First-principles data

According to r2SCAN meta-GGA, RbCO2F (Pnma) has a formation energy of -1.96 eV/atom.
According to r2SCAN meta-GGA, Ag$_{2}$CdSSnTe$_{3}$ (P1) has a formation energy of -0.30 eV/atom.
At the r2SCAN+U level, MnO$_{9}$P$_{3}$ (Cc) shows a formation energy of -2.34 eV/atom.
At the r2SCAN meta-GGA level, Fe$_{4}$Mn$_{8}$Y (Cm) shows a formation energy of 0.03 eV/atom.